Simulation summary

formula  space group  functional  result
MoZnAl2  No. 139  r²SCAN  abs(C_Q) for Zn 22.3 MHz; max. NQR freq. (Zn) 6.70 MHz; EFG V_zz (Al) -1.33 ×10²¹ V/m²; electric field gradient asymmetry η at the aluminum nucleus 0.00; abs(C_Q) for Al 4.70 MHz; max. NQR freq. (Al) 1.41 MHz
LuU4O4S5  No. 139  r²SCAN  mean atoms-in-molecules (AIM) basin volume for Lu 13.8 Å3; mean atoms-in-molecules (AIM) basin volume for U 17.5 Å3; mean atoms-in-molecules (AIM) basin volume for O 10.7 Å3; mean atoms-in-molecules (AIM) basin volume for S 25.2 Å3
SrMn2P4  I4/mmm  r²SCAN  abs(C_Q) for Mn 15.7 MHz; max. NQR freq. (Mn) 4.27 MHz; EFG V_zz (P) 8.14 ×10²¹ V/m²; electric field gradient asymmetry η at the phosphorus nucleus 0.90
Ba2AcMoO6  No. 14  r²SCAN+U  average volume per atom 17 Å³ per atom
Hf5FeRu4  No. 123  r²SCAN  E_f -0.7 eV/atom
VWIrPt  Pmmm  r²SCAN  imaginary dielectric function ε_2 (interband only) at 3 eV 25; imaginary dielectric function ε_2 (interband only) at 5 eV 12
ScZrCSe  No. 187  r²SCAN  mean Bader charge on scandium atoms 1.69 e; mean Bader charge on zirconium atoms 1.84 e; mean Bader charge on carbon atoms -2.21 e; mean Bader charge on selenium atoms -1.33 e
Hf3NbRu4  Pmmm  r²SCAN  L* (CIELAB colour) 77; CIELAB red-green coordinate a* 0.00; colour coordinate b* 0.00; CIELAB chroma C* 0.00
Ta2GaB  No. 194  r²SCAN  Re(ε) at 633 nm 5.4; imaginary relative permittivity (2nk) at 633 nm 18
BaIn4Bi2  No. 136  HSE06  calculated band-gap energy (incl. SOC) 0.00 eV
Y2RuAg2  No. 139  r²SCAN  C11 162 GPa; C12 62.3 GPa; C13 72.1 GPa; C33 125 GPa; C44 41.9 GPa; C66 46.1 GPa
BiSc2IrO8  Cmmm  r²SCAN  electron effective mass m* 8.70 mₑ
PbMnInBr5  No. 15  r²SCAN+U+rVV10  EFG V_zz (In) 6.57 ×10²¹ V/m²; electric field gradient asymmetry η at the indium nucleus 0.36; abs(C_Q) for In 123 MHz; max. NQR freq. (In) 20.2 MHz
K2Au2P2Se6  C2/m  r²SCAN+rVV10  shortest P–Se distance 2.14 angstrom; shortest Au–Se distance 2.42 angstrom; shortest K–Se distance 3.35 angstrom
ScInCrCl6  No. 5  r²SCAN+U+rVV10 shifted to the HSE06 gap  photon energy at which the direct absorption coefficient reaches 1 μm⁻¹ 3.13 eV; calculated optical absorption onset relative to E_g 0.10 eV; photon energy at which the direct absorption coefficient reaches 10 μm⁻¹ 4.48 eV; α_direct at λ = 589 nm 0.00 per μm; photovoltaic efficiency limit of a 0.5 μm film from direct optical transitions 1.7 %
LiBa2Ge3  No. 70  r²SCAN  electron effective mass m* 1.70 mₑ